Calculated properties

[r²SCAN] h-BN, C_N–C_B complex, experimental lattice constants, q = 0 (remark: such values missed their lab check, which had only other elements): initial-state B 1s binding-energy shift from the perfect crystal (mean over 2 atoms 2.0 Å from the defect's centre) = -0.95 eV, initial-state B 1s binding-energy shift from the perfect crystal (mean over 2 atoms 2.6 Å from the defect's centre) = 0.23 eV, initial-state B 1s binding-energy shift from the perfect crystal (mean over 2 atoms 3.1 Å from the defect's centre) = 0.28 eV, initial-state B 1s binding-energy shift from the perfect crystal (one atom 3.6 Å from the defect's centre) = -0.11 eV